First-principles data

[RPBE] cryolite-type Na₃ScCl₆(010), 7.2 Å thick film (remark: doubtful: it includes the strain energy of another functional's geometry): surface energy = 0.2 J/m²
[DFT-PBE] LuYO₃(112̄0) [P3m1], 3.6 Å thick film: surface energy = 1.2 J/m²
[DFT-PBEsol] NbNiAl₂(100) [I4̄m2], 7.5 Å thick film: surface energy = 2.0 J/m²
[PET-MAD-S 1.6 (machine-learned potential)] ordered RuP₀.₅As₀.₅(100) [Pmn2₁], 9.6 Å thick film: surface energy = 1.5 J/m²
[DFT-PBEsol] β-Si3N4 [P63/m], (0001) surface, 4.4 Å film (remark: doubtful: it includes the strain energy of another functional's geometry): surface energy = 3.0 J/m²; vs measured: Si3N4 (phase not stated): mean surface energy = 1.8 J/m² (clean powder)
[DFT-r2SCAN] Cu2TlTe2 [I4/mmm], (101) surface, 11.7 Å film (remark: doubtful: it includes the strain energy of another functional's geometry): surface energy = 0.3 J/m²
[DFT-r2SCAN] CaGaGeH(112̄0) [P3m1], 6.2 Å thick film: surface energy = 0.9 J/m²
[DFT-r2SCAN] RuNiSi₂(110) [P4/mmm], 6.2 Å thick film (remark: doubtful: it includes the strain energy of another functional's geometry): surface energy = 1.1 J/m²
[DFT (LDA)] TiCuAl₄(100) [P4/nmm], 6.1 Å thick film (remark: doubtful: it includes the strain energy of another functional's geometry): surface energy = 1.3 J/m²
[DFT-PBEsol] elpasolite dipotassium sodium hexafluoroaluminate(110), 11.5 Å thick film: surface energy = 0.5 J/m²
[DFT-r2SCAN] rock-salt sodium bromide(001) [Fm3̄m], 6.0 Å thick film (remark: doubtful: it includes the strain energy of another functional's geometry): surface energy = 0.2 J/m²; vs measured: surface energy = 0.178 J/m² ((001) face, extrapolated to 0 K, cleavage or contact angle)
[PET-OMAD-S (machine-learned potential)] ordered Hf₀.₂Zr₀.₈N(010) [Immm], 4.5 Å thick film: surface energy = 1.5 J/m²
[DFT (LDA)] B20 manganese monosilicide(001) [P2₁3], 9.0 Å thick film (remark: doubtful: it includes the strain energy of another functional's geometry): surface energy = 2.8 J/m²
[DFT-PBE] In2NP [P3m1], (11-20) surface, 5.8 Å film: surface energy = 0.5 J/m²
[DFT-PBE] lanthanum monosilicide(100) [Cmcm], 6.9 Å thick film: surface energy = 1.2 J/m²
[PBE+D3] In5P3Sb2 [I-4m2], (100) surface, 8.7 Å film (remark: doubtful: it includes the strain energy of another functional's geometry): surface energy = 0.6 J/m²
[DFT-PBEsol] Hf2Au [I4/mmm], (110) surface, 9.1 Å film: surface energy = 2.1 J/m²
[DFT-PBEsol] WIrO₄(010) [Cmmm], 6.7 Å thick film: surface energy = 1.2 J/m²
[DFT-PBE] RuPt₄(001) [Immm], 6.9 Å thick film (remark: doubtful: it includes the strain energy of another functional's geometry): surface energy = 1.8 J/m²
[DFT (LDA)] L12 Zr₃Al(111), 5.1 Å thick film (remark: doubtful: it includes the strain energy of another functional's geometry): surface energy = 1.9 J/m²
[MEAM (force field)] hexagonal close-packed iridium(112̄0), 4.1 Å thick film: surface energy = 3.0 J/m²
[DFT-PBE] Ta₅As₄(110) [I4/m], 20.8 Å thick film (remark: doubtful: it includes the strain energy of another functional's geometry): surface energy = 1.0 J/m²
[DFT-PBE] wurtzite magnesium oxide(101̄0) [P6₃mc], 8.6 Å thick film (remark: doubtful: it includes the strain energy of another functional's geometry): surface energy = 1.4 J/m²; vs measured: MgO (Fm-3m): surface energy = 1.2 J/m² (single crystal, solid-vapour)
[DFT-r2SCAN] LuNi4P2 [P42/mnm], (001) surface, 3.5 Å film (remark: doubtful: it includes the strain energy of another functional's geometry): surface energy = 2.0 J/m²
[DFT-PBE] Ba3Al3SiGe2 [R32], (10-10) surface, 6.6 Å film: surface energy = 0.7 J/m²
[DFT-PBE] ZrSiC2 [P63mc], (11-20) surface, 6.6 Å film: surface energy = 1.2 J/m²
[DFT-r2SCAN] GaAl₂PAs₂(112̄0) [P3m1], 7.9 Å thick film (remark: doubtful: it includes the strain energy of another functional's geometry): surface energy = 0.8 J/m²
[PET-OMAD-S (machine-learned potential)] Nb₄CoSi(101) [P4/mcc], 5.8 Å thick film: surface energy = 2.4 J/m²
[MACE-MPA-0 (machine-learned potential)] RuCuAl₂(110) [P4/mmm], 4.3 Å thick film: surface energy = 1.7 J/m²
[PET-OMat-S (machine-learned potential)] InGa4As3Sb2 [Imm2], (010) surface, 6.4 Å film: surface energy = 0.5 J/m²
[DFT-PBEsol] bcc Fe [Im-3m], (111) surface, 5.6 Å film: surface energy = 3.3 J/m²; vs measured: Fe (Im-3m): mean surface energy = 2.17 J/m²
[DFT-PBEsol] ε-Au₃In(100), 9.4 Å thick film: surface energy = 0.9 J/m²